Computed values

| Crystal | Symmetry | System | Method | Remark | Result |
|---|---|---|---|---|---|
| GaIrTiSr | #216 | - | SevenNet-l3i5 (machine-learned potential) | - | Voigt–Reuss–Hill shear modulus 31.84 GPa; E_Hill 87.74 GPa; elastic modulus C11 145.5 GPa; elastic modulus C12 106.6 GPa; elastic modulus C44 44.31 GPa; Poisson's ratio νH in the Hill approximation 0.378 |
| K2MgSnSe4 | I-4 | - | r2SCAN | - | electron effective mass m* 0.37 m₀ |
| VCu2AgSe4 | #111 | - | mBEEF | doubtful | electron effective mass m* 2.13 m₀ |
| strontium hafnate (SrHfO3) | #63 | under biaxial strain of -2% in the (001) plane | PBEsol | - | strain energy Es 9.924 meV/atom; average of the two in-plane principal stresses (tension taken as positive) -5.890 GPa |
| InAl3P2Sb2 | P3m1 | - | PBEsol | without LO-TO splitting | top zone-centre optical mode 422 cm^-1 |
| ZnBa2H6 | #164 | - | WC+SOC | - | electron effective mass m* 0.36 m₀ |
| CrTa5 | #123 | - | SevenNet-l3i5 (machine-learned potential) | - | elastic modulus C44 18.12 GPa; Poisson's ratio νH in the Hill approximation 0.438; longitudinal sound velocity vl (polycrystalline) 3.951 km s⁻¹; shear sound speed (polycrystalline) 1.309 km s⁻¹; θD from elastic constants 171.7 K |
| PbSn4SeTe4 | I4/mmm | - | r2SCAN | - | calculated electronic band gap 0.0 eV |
| Al4Te3SeAt4 | #1 | - | HSE06+D3 | - | maximum first-shell bond length around aluminum 2.690 Å |
| CdMgLi2As2 | #115 | - | PBEsol | - | bulk elastic modulus 51 GPa |
| AuK3Se2 | #167 | - | LDA | - | formation enthalpy -1.0 eV/atom |
| Li2GeSe3 | Imm2 | - | rSCAN | - | calculated minimum direct band gap 0.966 eV |